formula  case  functional  remark  calculated band gap Eg (counting any defect levels) [eV]
wurtzite Al0.67Sc0.33N in which Zn replaces 12.5% of the cations and 4.17% of the N sites are left vacant for charge compensation  0 GPa, Al26Sc16Zn6N46 quasirandom supercell, single configuration  HSE06  this method missed its lab check  2.2
rocksalt-structured Al0.67Sc0.33N with substitutional La at a cation fraction of 4.17%  0 GPa, Al30Sc16La2N48 quasirandom supercell, single configuration  r²SCAN  the same calculation in HSE06 missed its lab check  1.4